DFT results

We ran HSE06 on CdBe2S3 in Fdd2 and found that its calculated bandgap energy is 3.97 eV. We ran r2SCAN+rVV10 on Mg2HgCdS4 in I-4 and found that its calculated bandgap energy is 2.12 eV. When AgMg2AlSe4 in I-42m is calculated with HSE06, the calculated bandgap energy is 2.84 eV. We ran HSE06 on InGeTe in R-3m and found that its calculated bandgap energy is 0.00 eV.